AgCl6IrK2 [R-3, rhombohedral] by r²SCAN+rVV10 => ⟨q_Bader⟩(K) 0.87 e, ⟨q_Bader⟩(Ag) 0.68 e, ⟨q_Bader⟩(Ir) 1.03 e, ⟨q_Bader⟩(Cl) -0.58 e
C4H18Cl6Hg3N2O2S2 [P-1, triclinic] by r²SCAN+rVV10 => elastic modulus c45 -1.3 GPa, elastic modulus c46 -0.6 GPa, elastic modulus c56 -0.3 GPa
CuPd6SiSr2 [C2/m, monoclinic] by r2SCAN => Sr 4d contribution to N(EF) in states per eV per Sr atom 0.20, Pd 4d contribution to N(EF) in states per eV per Pd atom 0.18, Cu 3d contribution to N(EF) in states per eV per Cu atom 0.097, Si 3p contribution to N(EF) in states per eV per Si atom 0.52
Au3Ga [Imm2, orthorhombic] by r2SCAN => average volume per atom 17 Å³ per atom
TiBr2F [Immm] by r²SCAN+U+rVV10 => bulk modulus 31 GPa
Pb3Th5 [P6_3/mcm, hexagonal] by r2SCAN => formation enthalpy -0.4 eV per atom
BaAcAgS3 [Cmcm] by r²SCAN+rVV10 shifted to the HSE06 gap => n(0) 2.35, high-frequency dielectric constant 5.51, n at 589 nm 2.47, birefringence Δn at long wavelengths 0.059, Δn at 589 nm 0.068, Abbe number (νd) 14
Br6CaGe2 [C2/m, monoclinic] by r²SCAN+rVV10 => electron effective mass 0.55 m₀